Relaxed structures from a DFT study of Ni(iPr-dad)2 adsorbed on Ni/Si-terminated NiSi(111) precovered with 3.9 I per nm²

They can include metastable forms and reference structures, such as a clean host or a free molecule. Learned potentials proposed many of the starting structures, and made any amorphous part.

A slab (C16H32I6N4Ni57Si64, net moment 1.2 μB), relaxed in rev-vdW-DF2 with the first 68 atoms held:
179
Lattice="12.7812 0 0 -2.3901 12.0786 0 0 0 30" pbc="T T F"
Si 12.391 1.375 6
Si 5.402 4.395 6
Si 11.195 7.415 6
Si 4.207 10.434 6
Ni 7.761 0.351 6.214
Ni 0.773 3.371 6.214
Ni 6.566 6.391 6.214
Ni -0.422 9.41 6.214
Si 2.795 2.331 6.349
Si 8.588 5.351 6.349
Si 1.6 8.37 6.349
Si 7.393 11.39 6.349
Si 8.068 2.721 6.425
Si 1.08 5.741 6.425
Si 6.873 8.76 6.425
Si -0.115 11.78 6.425
Ni 10.09 1.681 6.56
Ni 3.102 4.701 6.56
Ni 8.895 7.721 6.56
Ni 1.907 10.74 6.56
Si 5.46 0.657 6.774
Si 11.253 3.677 6.774
Si 4.265 6.697 6.774
Si 10.058 9.716 6.774
Ni 4.741 2.824 7.511
Ni 10.534 5.844 7.511
Ni 3.546 8.863 7.511
Ni 9.339 11.883 7.511
Ni 1.213 1.257 7.78
Ni 7.007 4.277 7.78
Ni 0.018 7.296 7.78
Ni 5.811 10.316 7.78
Si 7.483 0.404 8.517
Si 0.494 3.424 8.517
Si 6.288 6.443 8.517
Si -0.701 9.463 8.517
Ni 8.646 2.4 8.731
Ni 1.658 5.42 8.731
Ni 7.451 8.439 8.731
Ni 0.463 11.459 8.731
Si 10.668 1.36 8.866
Si 3.16 1.75 8.942
Si 3.68 4.379 8.866
Si 8.953 4.77 8.942
Si 9.473 7.399 8.866
Si 1.965 7.789 8.942
Si 2.485 10.419 8.866
Si 7.758 10.809 8.942
Ni 5.182 0.71 9.077
Ni 10.975 3.73 9.077
Ni 3.987 6.749 9.077
Ni 9.78 9.769 9.077
Si 6.345 2.706 9.291
Si -0.643 5.725 9.291
Si 5.15 8.745 9.291
Si -1.838 11.765 9.291
Ni -0.167 1.853 10.028
Ni 5.627 4.873 10.028
Ni -1.362 7.892 10.028
Ni 4.432 10.912 10.028
Ni 9.087 0.286 10.296
Ni 2.099 3.305 10.296
Ni 7.892 6.325 10.296
Ni 0.903 9.345 10.296
Si 8.368 2.453 11.033
Si 1.38 5.472 11.033
Si 7.173 8.492 11.033
Si 0.185 11.512 11.033
Ni 3.762 1.459 11.216
Ni 9.537 4.456 11.191
Ni 2.521 7.488 11.269
Ni 8.332 10.501 11.273
Si 5.78 0.396 11.395
Si 11.549 3.391 11.418
Si 4.039 3.828 11.415
Si 4.554 6.419 11.433
Si 9.845 6.814 11.444
Si 10.365 9.435 11.42
Si 2.839 9.849 11.442
Si 11.047 0.771 11.457
Ni -0.934 5.739 11.539
Ni 4.837 8.759 11.538
Ni 6.085 2.766 11.603
Ni -2.089 11.794 11.594
Si 1.465 1.717 11.734
Si 7.261 4.747 11.79
Si 0.224 7.764 11.79
Si 6.01 10.782 11.822
Ni 7.704 0.915 12.622
Ni -0.492 9.979 12.617
Ni 0.625 3.938 12.711
Ni 6.428 6.947 12.746
Ni 9.967 2.351 12.838
Ni 8.735 8.346 12.787
Ni 1.747 11.4 12.786
Ni 2.955 5.369 12.863
Si 3.41 1.371 13.551
Ni 4.497 3.448 13.602
Si 9.279 4.441 13.554
Si 8.006 10.367 13.63
Ni 11.597 0.34 13.688
Ni 10.368 6.523 13.661
Si 2.164 7.436 13.665
Ni 3.289 9.5 13.665
Ni 1.035 1.588 13.875
Si -0.362 5.607 13.851
Si 5.353 8.586 13.865
Si 3.66 11.86 13.933
Si 6.311 2.232 14.011
Ni 6.886 4.603 13.984
Ni -0.141 7.818 13.984
Si 10.62 8.895 14.008
Si 11.832 2.67 14.114
Si 4.865 5.734 14.084
Ni 5.676 10.787 14.069
Si 9.425 0.579 14.162
Si 2.318 3.538 14.211
Si -1.622 11.303 14.192
Si 8.159 6.611 14.268
Si 1.078 9.781 14.342
H 2.24 0.39 15.695
N 0.696 10.539 15.942
C -0.466 11.412 15.885
H 2.51 11.643 15.89
I 6.981 3.404 16.321
H 3.008 9.229 16.372
I 11.098 3.372 16.492
I 4.486 6.641 16.496
I 6.266 11.905 16.547
C 1.895 11.085 16.648
I 2.205 3.512 16.737
I 8.383 7.245 16.701
H 0.229 0.223 16.835
H 0.076 5.87 16.796
H 1.141 7.298 16.855
C -1.41 11.515 17.01
H -0.632 7.479 17.056
C 2.747 9.94 17.171
C 0.239 6.84 17.286
H 3.423 0.887 17.401
H 3.69 10.323 17.59
C 4.001 0.019 17.746
H 2.199 9.391 17.955
H 8.658 10.176 17.97
H 4.969 0.399 18.109
H 11.446 0.671 18.123
N -1.452 10.853 18.122
H 1.084 11.621 18.584
C 0.38 6.648 18.788
Ni -0.267 9.541 18.819
H -0.95 4.946 18.95
C 12.07 0.506 19.013
H 0.092 1.26 19.013
H 1.283 6.042 19.001
C 9.133 10.115 18.96
H 9.543 9.102 19.086
C 10.233 11.165 19.093
H 11.022 6.519 19.16
C -0.845 5.949 19.388
N 0.531 7.957 19.429
H 8.358 10.276 19.725
H 11.431 0.685 19.891
H -2.081 11.035 20.08
H 2.265 0.157 20.351
H -0.751 5.855 20.48
C 1.208 8.062 20.548
N 0.493 10.273 20.526
H 4.779 0.147 20.554
H 1.734 7.211 20.992
C 0.371 11.617 21.118
C 1.185 9.355 21.156
C 4.12 0.174 21.431
H 3.979 1.225 21.724
H 1.707 9.545 22.1
H -1.49 11.101 22.147
H 2.233 11.739 22.262
C -0.524 11.58 22.363
H 1.675 0.522 22.723
H -0.038 11.015 23.173

A slab (C16H32I6N4Ni57Si64, net moment 0.3 μB), relaxed in rev-vdW-DF2 with the first 68 atoms held:
179
Lattice="12.7812 0 0 -2.3901 12.0786 0 0 0 30" pbc="T T F"
Si 12.391 1.375 6
Si 5.402 4.395 6
Si 11.195 7.415 6
Si 4.207 10.434 6
Ni 7.761 0.351 6.214
Ni 0.773 3.371 6.214
Ni 6.566 6.391 6.214
Ni -0.422 9.41 6.214
Si 2.795 2.331 6.349
Si 8.588 5.351 6.349
Si 1.6 8.37 6.349
Si 7.393 11.39 6.349
Si 8.068 2.721 6.425
Si 1.08 5.741 6.425
Si 6.873 8.76 6.425
Si -0.115 11.78 6.425
Ni 10.09 1.681 6.56
Ni 3.102 4.701 6.56
Ni 8.895 7.721 6.56
Ni 1.907 10.74 6.56
Si 5.46 0.657 6.774
Si 11.253 3.677 6.774
Si 4.265 6.697 6.774
Si 10.058 9.716 6.774
Ni 4.741 2.824 7.511
Ni 10.534 5.844 7.511
Ni 3.546 8.863 7.511
Ni 9.339 11.883 7.511
Ni 1.213 1.257 7.78
Ni 7.007 4.277 7.78
Ni 0.018 7.296 7.78
Ni 5.811 10.316 7.78
Si 7.483 0.404 8.517
Si 0.494 3.424 8.517
Si 6.288 6.443 8.517
Si -0.701 9.463 8.517
Ni 8.646 2.4 8.731
Ni 1.658 5.42 8.731
Ni 7.451 8.439 8.731
Ni 0.463 11.459 8.731
Si 10.668 1.36 8.866
Si 3.16 1.75 8.942
Si 3.68 4.379 8.866
Si 8.953 4.77 8.942
Si 9.473 7.399 8.866
Si 1.965 7.789 8.942
Si 2.485 10.419 8.866
Si 7.758 10.809 8.942
Ni 5.182 0.71 9.077
Ni 10.975 3.73 9.077
Ni 3.987 6.749 9.077
Ni 9.78 9.769 9.077
Si 6.345 2.706 9.291
Si -0.643 5.725 9.291
Si 5.15 8.745 9.291
Si -1.838 11.765 9.291
Ni -0.167 1.853 10.028
Ni 5.627 4.873 10.028
Ni -1.362 7.892 10.028
Ni 4.432 10.912 10.028
Ni 9.087 0.286 10.296
Ni 2.099 3.305 10.296
Ni 7.892 6.325 10.296
Ni 0.903 9.345 10.296
Si 8.368 2.453 11.033
Si 1.38 5.472 11.033
Si 7.173 8.492 11.033
Si 0.185 11.512 11.033
Ni 3.759 1.46 11.241
Ni 9.53 4.461 11.211
Ni 2.516 7.489 11.28
Ni 8.335 10.497 11.264
Si 5.783 0.401 11.384
Si 11.534 3.378 11.408
Si 4.041 3.825 11.408
Si 4.547 6.417 11.425
Si 9.838 6.824 11.431
Si 10.371 9.444 11.398
Si 2.848 9.846 11.425
Si 11.047 0.766 11.488
Ni 4.843 8.757 11.537
Ni 6.083 2.767 11.616
Ni -0.943 5.743 11.556
Ni -2.092 11.79 11.601
Si 1.45 1.716 11.738
Si 7.253 4.751 11.787
Si 0.223 7.756 11.839
Si 6.021 10.777 11.815
Ni 7.706 0.917 12.621
Ni 0.681 3.917 12.558
Ni -0.477 9.954 12.628
Ni 6.42 6.939 12.72
Ni 2.957 5.363 12.845
Ni 8.731 8.354 12.784
Ni 1.755 11.393 12.765
Ni 9.95 2.352 12.854
Si 3.405 1.353 13.575
Ni 4.477 3.431 13.607
Si 9.247 4.433 13.583
Ni 3.303 9.478 13.637
Si 8.021 10.391 13.629
Ni 11.6 0.382 13.74
Ni 10.318 6.503 13.652
Si 2.193 7.409 13.691
Ni 1.031 1.593 13.888
Si -0.506 5.402 13.912
Si 5.346 8.563 13.862
Si 10.639 8.883 13.944
Si 3.669 11.848 13.904
Si 6.304 2.226 14.013
Si 11.878 2.823 14.004
Ni 6.852 4.602 13.971
Si 4.832 5.729 14.11
Ni -0.118 7.711 14.085
Ni 5.682 10.777 14.051
Si 9.414 0.575 14.174
Si 2.293 3.545 14.157
Si -1.62 11.286 14.21
Si 8.11 6.626 14.256
Si 1.122 9.749 14.312
H 2.174 0.363 15.767
N 0.818 10.606 15.843
H 2.792 11.341 15.799
C -0.413 11.352 15.9
I 7.146 3.4 16.293
I 4.179 6.388 16.536
H 3.946 1.186 16.554
I 1.576 3.416 16.616
C 2.003 11.124 16.57
I 6.278 11.87 16.569
I 7.904 7.322 16.651
I -0.915 7.8 16.712
H 0.29 0.009 16.942
H 2.795 9.125 16.882
C -1.32 11.317 17.052
C 4.18 0.38 17.268
C 2.619 10.048 17.456
H 5.115 0.667 17.771
H 8.758 10.015 17.828
H 3.589 10.388 17.854
H 3.375 0.344 18.015
N -1.345 10.601 18.131
H 11.556 0.446 18.233
H 0.891 6.331 18.167
H 1.951 9.802 18.3
Ni -0.226 9.184 18.754
C 9.185 9.856 18.828
H 9.551 8.822 18.887
C 12.177 0.21 19.111
H 11.403 5.914 19.132
C 10.31 10.85 19.091
H 0.21 0.949 19.17
H -0.367 4.45 19.172
H 2.234 4.722 19.302
C 0.77 6.295 19.261
C -0.48 5.466 19.578
H 8.382 9.988 19.57
H 2.255 0.025 19.742
H 2.906 6.309 19.723
N 0.555 7.697 19.69
C 2.03 5.655 19.846
H 2.392 11.838 19.935
H 11.536 0.334 19.996
H -2.047 10.621 20.078
N 0.361 10.185 20.331
C 0.327 11.632 20.621
H -0.624 5.397 20.669
C 4.148 0.093 20.764
H 4.138 1.193 20.774
H 1.922 5.399 20.911
C 0.958 8.026 20.905
C 0.816 9.38 21.273
H 1.41 7.3 21.582
H 2.209 11.823 21.706
H -1.523 11.583 21.805
H 1.813 1.005 21.948
C -0.504 11.99 21.86
H 1.106 9.739 22.264
H -0.034 11.613 22.78
